| formula | space group | functional | result | measured |
|---|---|---|---|---|
| Hf₄FeIr₃ | I4/mmm | r²SCAN | density of states within about 0.2 eV of the Fermi level 0.537 states/eV per atom; spin polarisation near the Fermi level 23.76 %; largest spin moment on one atom 2.039 μB | - |
| PbInN | P4/nmm | r2SCAN+rVV10 | density of states within about 0.2 eV of the Fermi level 0.309 states/eV per atom | - |
| Ti₂CoCu | P4/mmm | GGA-PBEsol | density of states within about 0.2 eV of the Fermi level 1.240 states/eV per atom; mean Fermi velocity 2.236 10⁵ m/s; spin polarisation near the Fermi level 4.36 %; shear modulus (Hill average) 33.97 GPa; Young's modulus (Hill average) 95.23 GPa; elastic constant C11 186.1 GPa | - |
| manganese ditelluride | P3̄m1 | rev-vdW-DF2 | density of states within about 0.2 eV of the Fermi level 0.754 states/eV per atom; mean Fermi velocity 3.711 10⁵ m/s; spin polarisation near the Fermi level -13.31 %; largest spin moment on one atom 2.977 μB; energy relative to the R-3m structure -4.49 meV/atom | MnTe2 (cubic, Pa-3): ordered moment 5 μB (for Mn, 4.2 K) |